DFT results

According to LDA, trigonal TaVN2 (P3m1) has a density of states within about 0.4 eV of the Fermi level of 0.571 states/eV per atom.

At the HSE06@PBE level, orthorhombic LaGe2NbO6 (Amm2) shows a calculated band gap of 4.3 eV.

At the PBEsol level, tetragonal BaCaHf2O6 (P4/mmm) (same cell size and shape as BaSrHf2O6) shows a mean electron mass of 0.48 electron masses.

At the PET-OMat-S (machine-learned potential) level, monoclinic MoV3Se8 (C2/m) (under biaxial strain of -2.4% in the (001) plane, other dimensions fixed) shows an energy relative to the unstrained cell of 12.39 meV/atom and a mean in-plane stress, positive in tension of -4.536 GPa.